Compound & Space group & Case & Theory & Remark & Result \\
\hline
HfFe4Ge6 & I-42m & (001) surface, 4.3 Å film & HSE06 & - & calculated band gap 0.00 eV \\
CsHSe & P$\bar{1}$ & neutral Se vacancy, 36-atom cell, from the pure elements & LDA & doubtful: it includes the strain energy of another functional's geometry & formation energy E$_{f}$ 2.72 eV \\
ZnV$_{2}$O$_{6}$ & C2 & Mg substitutional on Zn, 1 in 4 & PBEsol & doubtful: this method may have relaxed the cell to another structure than the given one & substitution energy E$_{sub}$ -2.90 eV \\
Hf$_{2}$Ni$_{2}$Au & P4/mbm & - & PET-OMat-S (machine-learned potential) & without LO-TO splitting & highest Γ-point phonon frequency 258 cm-1 \\
LiCO$_{2}$ & P2$_{1}$/c & neutral O vacancy (site 2 of 2), 32-atom cell, from the pure elements & MACE-MPA-0 (machine-learned potential) & - & formation energy E$_{f}$ 4.73 eV \\
Ag4CuAl3 & P2/m & neutral Ag vacancy (next to 4 Ag, 4 Al and 4 Cu), 32-atom cell, from the pure elements & r2SCAN+D3(BJ)+SOC & doubtful: it includes the strain energy of another functional's geometry & formation energy E$_{f}$ 1.04 eV \\
YPd$_{4}$Sb$_{2}$ & P4$_{2}$/mnm & (001) facet, 4.3 Å film & r²SCAN & - & surface formation energy 1.09 J/m^2 \\
Sc$_{3}$Co$_{2}$Ga & P4/mmm & - & r²SCAN & - & DOS near E$_{F}$ (about ±0.4 eV) 0.419 states/eV per atom; spin polarisation near the Fermi level 25.96 %; highest spin magnetic moment among all atomic sites 1.207 μ_B \\